According to HSE, Zr2InN(11-20) surface (space group R-3m) (slab thickness = 8.1 Å) has a work function of 3.34 eV.
According to rev-vdW-DF2, the (110) surface of CuAl8 (space group I4/mmm) (11.9 Å film) has a work function of 4.47 eV.
At the r²SCAN level, La2Cu2O5(1 0 0) surface (space group Pbam) (slab thickness = 10.8 Å) shows a work function of 3.37 eV.
According to MS-B86bl, a slab model of the (11-20) surface of MgYAu4Zn2 (about 9 Å thick, with cadmium in place of the outermost gold) has a work function of 3.92 eV.